Computed values

bare Ru(0001) slab, surface Ru atom (bonded to H and 9 Ru; level with the adsorbate-free surface's top heavy atom; one of 7 alike) beside the adsorbed product of the step SiH2* → SiH* + H* (earlier: SiH4 dissociates at its bond to H, then the fragment gives H to the face), coverage 0.99 per nm²
functional: RPBE ΔSCF on r2SCAN+rVV10 geometries
remark: its lab check passed, but had no case like this; one H had left the Si atom beforehand, which the equation doesn't show; the product may have lower forms
Ru 3d5/2 binding energy (referenced to the Fermi level, calibrated to one measured line): 279.70 eV
Ru 3d5/2 chemical shift referenced to the substrate's own Ru 3d5/2 line: -0.30 eV